Calculated properties

monoclinic BaLaBi2S6 (space group P2_1/c), (010) surface, outermost layer 2 S, subsurface LaBi, from the bulk band edges by r2SCAN+rVV10 -> ionization potential 4.99 eV
monoclinic Cu2Ga2TeS3 (space group C2), (11-1) surface, outermost layer CuGaTeS, subsurface Ga, from the bulk band edges by r²SCAN -> ionization potential 5.24 eV
tetragonal In3AlSb4 (space group I-42m), (101) surface, outermost layer Sb, subsurface In, from the bulk band edges by r2SCAN+rVV10 -> ionization potential 4.68 eV
orthorhombic YAgS2 (space group Pnma), (100) surface, outermost layer S, subsurface Y, from the bulk band edges by r²SCAN -> ionization potential 6.15 eV
La2Zn2O5 (space group Pnma), (010) surface, ending in ZnO over O, from the bulk band edges by r²SCAN -> ionization potential 4.67 eV
tetragonal Ge (space group P4_32_12), (001) surface, outermost layer a half-occupied layer of Ge, subsurface Ge, Ge, Ge and Ge, from the bulk band edges by HSE06 -> ionization potential 5.03 eV; vs lab value: Ge (phase not stated): ionisation energy 4.8 eV (photothreshold)
monoclinic FeCr2Se4 (space group C2/m), (110) surface, outermost layer Se, subsurface Cr, from the bulk band edges by r²SCAN -> ionization potential 5.42 eV
Ag2MgF8 (space group P21/c), (010) surface, ending in F over half a plane of F, AgF, half a plane of F and Mg, from the bulk band edges by HSE06 -> ionization potential 10.68 eV
triclinic SrRh2(P2O7)2 (space group P-1), (-112) surface, outermost layer O, subsurface a half-occupied layer of O and O, from the bulk band edges by HSE06 -> ionization potential 7.81 eV
CrV3O9 (space group C2/c), (10-1) surface, ending in O over O, from the bulk band edges by r2SCAN+U -> ionization potential 8.87 eV
melilite-type Na2LiBe2F7, (100) surface, outermost layer LiF, subsurface F, from the bulk band edges by HSE06 -> ionization potential 10.20 eV
tetragonal Sr2ZnGe2OS6 (space group P-42_1m), (110) surface, outermost layer a half-occupied layer of Zn, subsurface 2 S, from the bulk band edges by r²SCAN -> ionization potential 6.22 eV
monoclinic CoSF (space group P2/m), (001) surface, outermost layer S, subsurface Co, from the bulk band edges by HSE06 -> ionization potential 5.97 eV
orthorhombic K3AuSn4 (space group Pmmn), (010) surface, outermost layer K, subsurface Sn, from the bulk band edges by r²SCAN -> ionization potential 2.09 eV
AgInTeS (space group I212121), (110) surface, ending in Te over AgIn, from the bulk band edges by r2SCAN+rVV10 -> ionization potential 5.56 eV
Na3AlP2 (space group Ibam), (110) surface, ending in half a plane of Na over Na, from the bulk band edges by HSE06 -> ionization potential 2.74 eV